Computed values

- CoFeMn (#156): MEAM (force field) (remark: without LO-TO splitting) highest-frequency Γ mode without LO–TO splitting 259 cm⁻¹